At the r²SCAN level, Ca and Nb co-doped wurtzite GaN (8.33% and 4.17% of cation sites, respectively) (stress-free, one quasi-random Ga42Ca4Nb2N48 cell) (remark: not checked against measurements) shows a cell parameter a of 3.247 Å and a cell parameter c of 5.233 Å.